ZnTe, Si at the Te position (Si_Te), charge state -2; r²SCAN; distance from Si to Zn (the 4 nearest Zn): 2.32 Å; stretching force constant between Si and Zn (the 4 nearest Zn): 7.4 eV/Å²